Simulation summary

When monoclinic Rb$_3$Zr$_2$P$_5$S$_{18}$ (Cc) is calculated with r2SCAN+rVV10, the energy above the ground-state hull is 0.0 meV per atom, the atomisation energy per atom is 4.05 eV atom⁻¹ and the mass density is 2.56 g/cc. We ran r2SCAN+U on orthorhombic Co$_2$SiO$_4$ (Pnma) and found that its electron mass parallel to the b-axis is 3.9 m_0. We ran DFT-r2SCAN on cubic TaFeRuAl (F$\bar{4}$3m) and found that its atomic volume is 13.7 Å^3/atom. When monoclinic Ba$_3$Ca$_2$Si$_2$N$_6$ (C2/c) is calculated with DFT-r2SCAN, the hole effective mass at 18° from the a axis is 0.98 m_0, the effective mass of holes at 18° to the ab-plane normal is 2.1 m_0 and the hole eff. mass (b direction) is 7.4 m_0. We ran r2SCAN shifted to the HSE06 gap on Li2PdNpO6 (R3) and found that its theoretical E$_{onset}$ − E$_g$ is 0.68 eV, its direct absorption edge (α = 10 μm⁻¹) is 3.34 eV, its absorption coefficient at 589 nm from direct transitions is 0.00 per μm and its ideal PCE at 0.5 μm absorber thickness (direct transitions only) is 3.9 %. We ran r2SCAN+U on monoclinic Pb$_2$Mo(PO$_4$)(P$_2$O$_7$) (P2$_1$/c) and found that its site-averaged Mo spin moment (incl. induced contributions) is 3 Bohr magnetons. We ran DFT-r2SCAN on cubic Yb$_2$MgS$_4$ (Fd$\bar{3}$m) and found that its valence-band separation E$_{v1}$ − E$_{v2}$ within the VBM spin channel is 0.05 eV. When monoclinic LaP$_5$ (P2$_1$/m) is calculated with r2SCAN shifted to the HSE06 gap, the RI (long-wavelength limit) is 3.37, the ε$_∞$ is 11.3, the refractive index n (λ = 589 nm) is 3.85, the birefringence Δn at long wavelengths is 0.155, the Δn at 589 nm is 0.120 and the direct absorption edge (α = 1 μm⁻¹) is 0.91 eV.